Simulation summary

Crystal & Space group & System & Functional & Energy relative to the unstrained cell [meV/atom] & Uniaxial stress, positive in tension [GPa] \\
\hline
ZrTi3Si4 & Cm & +2% uniaxial strain along [100], other dimensions held & MACE-MPA-0 (machine-learned potential) & 4.153 & 4.184 \\